DFT results

## dimerized Si(100) (2×1) with one Si-H bond on every dimer atom vs. a-SiO₂ with [OH] = 4.1 nm⁻², initial uptake of MoOF4 with no inhibitor, precursor pressure at the surface 10 Pa
transition-state theory on rev-vdW-DF2//r²SCAN+rVV10 (no better than guessing on published processes) results
remark: this method missed its lab check on sticking probabilities; first steps on ideal surfaces, not a film's selectivity; one patch of a glass that a learned potential made; the limits are for a further step that takes 1 s or no time; the slab has a lower form; this approach missed its lab check on selectivity; uptake on H-terminated Si is rough
lower-bound log10 uptake selectivity (rate on H-terminated Si over rate on SiO₂) at 250 °C: -12.2
lower-bound log10 uptake selectivity (rate on H-terminated Si over rate on SiO₂) at 400 °C: -11.5
lower-bound log10 uptake selectivity (rate on H-terminated Si over rate on SiO₂) at 550 °C: -11.5
upper limit of log10 selectivity (ratio of uptake rates) for H-terminated Si over SiO₂ at 250 °C: -7.8
upper limit of log10 selectivity (ratio of uptake rates) for H-terminated Si over SiO₂ at 400 °C: -5.8
upper limit of log10 selectivity (ratio of uptake rates) for H-terminated Si over SiO₂ at 550 °C: -4.5